First-principles data

Calculations on interstitial O in a stack of amorphous HfO2 between TiN(001) electrodes with 5.2 more O per nm² (1.8 Å from the electrode's outer plane at interface 2, 8.6×10¹³ per cm²) with HSE06 (remark: one site in one model; the defect moves or rebonds away from this site; includes a wider rearrangement of the stack; not checked against measurements) yield a formation energy at the electrode's Fermi level (against O2 molecules) of -1.50 eV.